Simulation summary

Task: estimate the DFT-HSE06 result for 3C-AlN (pressure: 9 GPa).
Answer: unit-cell edge length a 4.308 Å, ρ 3.405 g cm⁻³, average distance from each atom to its closest neighbor 1.865 Å, minimum distance from Al to its nearest neighbors 1.865 Å, first-shell Al bond distance (max.) 1.865 Å and (V − V0)/V0 -3.834 %
When AlN (wurtzite, P63mc) at ambient pressure is measured, the density is 3.26 g/cm³ (300 K). When AlN (zincblende, F-43m) at ambient pressure is measured, a = 4.38 Å (298 K).